Calculations on BCo2GeLa (space group I4mm) with r2SCAN yield a permittivity at 633 nm (ε1) of 0.72 and a permittivity at 633 nm (ε2) of 17.